Computed values

With LAK, we obtain for Ti3Si2GeN8 [Cm, monoclinic] (at a pressure of 10 GPa) (remark: doubtful) a direction-averaged hole mass mh (harmonic mean) of 0.831 mₑ.
With SevenNet-l3i5 (machine-learned potential), we obtain for NbMn8Co3 [P3m1, trigonal] an elastic tensor component C44 of 51.86 GPa, a Voigt-Reuss-Hill Poisson ratio ν_VRH of 0.339, a speed of sound (longitudinal, polycrystalline) of 5.487 km s⁻¹, an isotropic aggregate VS of 2.705 km s⁻¹ and an elastic-constant Debye temperature TD of 398.4 K.
Calculations on ZrPd5Ga [P4/mmm, tetragonal] with rSCAN (remark: doubtful: it includes the strain energy of another functional's geometry) yield a heat of formation of -0.77 eV atom⁻¹.
With r2SCAN+rVV10, we obtain for GeClBr [C2/m, monoclinic] an a-axis lattice constant of 12.13 Å, a lattice parameter b of 3.902 Å, a lattice parameter c of 7.395 Å, a calculated density of 3.623 g/cm^3, a nearest-neighbor distance averaged over all atoms of 2.465 Å and a lattice angle β of the conventional cell of 100.2 °.
Calculations on Rb2K2HgP2 [R-3m] with WC yield a theoretical minimum direct energy gap of 1.052 eV.
Calculations on ZrCo5 [P6/mmm, hexagonal] with MACE-MPA-0 (machine-learned potential) yield a heat of formation of -0.12 eV atom⁻¹.
Calculations on C7Br5N [Pc, monoclinic] with rVV10 yield a heat of formation of 0.17 eV atom⁻¹.
With r2SCAN0, we obtain for Ga4AlB3P8 [Pmm2] a theoretical band-gap energy of 2.01 eV.
With SevenNet-0 (machine-learned potential), we obtain for RuAu2O2F4 [C2/m, monoclinic] (remark: without LO-TO splitting) a highest optical phonon frequency at Γ of 848 cm-1.
Calculations on MgYCu2 [P6_3/mmc, hexagonal] (at a pressure of 20 GPa) with DFT (r2SCAN) yield an a-axis lattice constant of 4.251 Å, a lattice parameter c of 7.895 Å, a calculated density of 6.459 g/cm^3, a nearest-neighbor distance averaged over all atoms of 2.581 Å, a shortest Mg–X distance (X in the first shell) of 2.552 Å and a longest center-to-vertex distance in the Mg coordination polyhedron of 2.552 Å.
Calculations on TaPtSe4 [P2/m, monoclinic] with r2SCAN+D3(BJ) yield an electronic DOS in a window of about ±0.2 eV centered on the Fermi energy of 0.511 states/eV per atom.
With OFR2, we obtain for Cr2Ru [Fd-3m, cubic] a heat of formation of 0.06 eV atom⁻¹.